Calculated properties

crystal	space group	case	functional	result	experimental value
InS	Fm-3m	-	r²SCAN	C44 18.70 GPa	-
ordered Cd0.5Zn0.5O	P3m1	-	SevenNet-l3i5 (machine-learned potential)	C44 21.32 GPa; ν_VRH 0.391; longitudinal wave velocity of the polycrystalline aggregate 4.927 km s⁻¹; transverse acoustic velocity vT in polycrystalline form 2.083 km s⁻¹; elastic Debye temperature θD 286.5 K	-
Pb2AlNbO6	P4/mmm	-	SevenNet-l3i5 (machine-learned potential)	C44 91.36 GPa; ν_VRH 0.268; longitudinal wave velocity of the polycrystalline aggregate 5.891 km s⁻¹; transverse acoustic velocity vT in polycrystalline form 3.316 km s⁻¹; elastic Debye temperature θD 470.9 K	-
ordered RuGe0.25Si0.75	R3	-	SevenNet-0 (machine-learned potential)	C44 33.67 GPa	-
TiSnS4	I-4	-	PET-OMAD-S (machine-learned potential)	C44 13.29 GPa	-
wurtzite GaAs	-	at the lattice parameters of AlAs	MACE-MPA-0 (machine-learned potential)	C44 26.47 GPa; ν_VRH 0.298; longitudinal wave velocity of the polycrystalline aggregate 4.705 km s⁻¹; transverse acoustic velocity vT in polycrystalline form 2.525 km s⁻¹; elastic Debye temperature θD 293.0 K	unstrained GaAs (F-43m): Poisson's ratio = 0.23, longitudinal speed of sound = 5.24 km/s, transverse speed of sound = 3.35 km/s (300 K), Debye temperature = 360 K (effective value at 300 K)
CsRbCa2Cl6	P4/mmm	-	PET-OMat-S (machine-learned potential)	C44 9.02 GPa	-
ordered SnS0.5Se0.5	R-3m	-	PBE	C44 43.72 GPa; ν_VRH 0.256; longitudinal wave velocity of the polycrystalline aggregate 4.065 km s⁻¹; transverse acoustic velocity vT in polycrystalline form 2.328 km s⁻¹; elastic Debye temperature θD 258.6 K	-